Simulation summary

Compound  Space group  System  Theory  Result
sulvanite Cu$_{3}$NbSe$_{4}$  -  -  r²SCAN  lattice thermal conductivity along the most conductive direction at 300 K (BTE, r2SCAN) 5.61 W/(m K)
Ag$_{2}$ZnSiS$_{4}$  I$\bar{4}$  -  r2SCAN+rVV10  lattice thermal conductivity along the most conductive direction at 300 K (BTE, r2SCAN) 0.77 W/(m K)
Ge3SiO8  P3221  -  r²SCAN  lattice thermal conductivity along the most conductive direction at 300 K (BTE, r2SCAN) 8.70 W/(m K)
CuZnGaSe$_{3}$  Cm  temperature: 300  r2SCAN+rVV10  lattice thermal conductivity along the most conductive direction at 300 K (BTE, r2SCAN) 9.49 W/(m K); κ$_{L}$ (avg., isotopically pure, 300 K, r2SCAN-BTE) 9.10 W/(m K); four-phonon (4ph) share of scattering among the phonons responsible for heat transport at 300 K from the Peierls–Boltzmann equation in r2SCAN 14.0 %; mean free path above which phonons carry half of the heat at 300 K (Boltzmann transport, r²SCAN) 142.7 nm; BTE-calculated LTC along the a axis at 300 K using r2SCAN 8.87 W/(m K); b-axis κ$_{l}$ at T = 300 K obtained by solving the BTE with the r²SCAN functional 9.49 W/(m K)
CdGaSbS  Pmn2$_{1}$  temperature: 300  r2SCAN+rVV10  lattice thermal conductivity along the most conductive direction at 300 K (BTE, r2SCAN) 10.65 W/(m K); κ$_{L}$ (avg., isotopically pure, 300 K, r2SCAN-BTE) 9.13 W/(m K); four-phonon (4ph) share of scattering among the phonons responsible for heat transport at 300 K from the Peierls–Boltzmann equation in r2SCAN 16.8 %; mean free path above which phonons carry half of the heat at 300 K (Boltzmann transport, r²SCAN) 186.4 nm; BTE-calculated LTC along the a axis at 300 K using r2SCAN 10.65 W/(m K); b-axis κ$_{l}$ at T = 300 K obtained by solving the BTE with the r²SCAN functional 7.51 W/(m K)
Mg$_{2}$CdZnS$_{4}$  I$\bar{4}$2m  -  r²SCAN  lattice thermal conductivity along the most conductive direction at 300 K (BTE, r2SCAN) 10.93 W/(m K)
Ho$_{3}$ScO$_{6}$  R$\bar{3}$  -  r²SCAN  lattice thermal conductivity along the most conductive direction at 300 K (BTE, r2SCAN) 12.95 W/(m K)
BeAl$_{2}$SiN$_{4}$  I$\bar{4}$2m  -  r²SCAN  lattice thermal conductivity along the most conductive direction at 300 K (BTE, r2SCAN) 118.41 W/(m K)
MgGa$_{2}$Te$_{4}$  I$\bar{4}$  temperature: 300  r2SCAN+rVV10  lattice thermal conductivity along the most conductive direction at 300 K (BTE, r2SCAN) 5.06 W/(m K); κ$_{L}$ (avg., isotopically pure, 300 K, r2SCAN-BTE) 4.23 W/(m K); four-phonon (4ph) share of scattering among the phonons responsible for heat transport at 300 K from the Peierls–Boltzmann equation in r2SCAN 8.0 %; mean free path above which phonons carry half of the heat at 300 K (Boltzmann transport, r²SCAN) 76.5 nm; BTE-calculated LTC along the a axis at 300 K using r2SCAN 3.68 W/(m K); b-axis κ$_{l}$ at T = 300 K obtained by solving the BTE with the r²SCAN functional 3.68 W/(m K)
CaMgZnAs$_{2}$  P3m1  temperature: 300  r2SCAN+rVV10  lattice thermal conductivity along the most conductive direction at 300 K (BTE, r2SCAN) 5.35 W/(m K); κ$_{L}$ (avg., isotopically pure, 300 K, r2SCAN-BTE) 4.91 W/(m K); four-phonon (4ph) share of scattering among the phonons responsible for heat transport at 300 K from the Peierls–Boltzmann equation in r2SCAN 9.1 %; mean free path above which phonons carry half of the heat at 300 K (Boltzmann transport, r²SCAN) 22.2 nm; BTE-calculated LTC along the a axis at 300 K using r2SCAN 5.35 W/(m K); b-axis κ$_{l}$ at T = 300 K obtained by solving the BTE with the r²SCAN functional 5.35 W/(m K)
NaSbI4  P2/c  temperature: 300  r2SCAN+rVV10  lattice thermal conductivity along the most conductive direction at 300 K (BTE, r2SCAN) 0.85 W/(m K); κ$_{L}$ (avg., isotopically pure, 300 K, r2SCAN-BTE) 0.60 W/(m K); four-phonon (4ph) share of scattering among the phonons responsible for heat transport at 300 K from the Peierls–Boltzmann equation in r2SCAN 11.8 %; mean free path above which phonons carry half of the heat at 300 K (Boltzmann transport, r²SCAN) 11.4 nm; BTE-calculated LTC along the a axis at 300 K using r2SCAN 0.36 W/(m K); b-axis κ$_{l}$ at T = 300 K obtained by solving the BTE with the r²SCAN functional 0.61 W/(m K)
Ca$_{3}$GeO$_{5}$  P6$_{3}$mc  -  r²SCAN  lattice thermal conductivity along the most conductive direction at 300 K (BTE, r2SCAN) 4.37 W/(m K)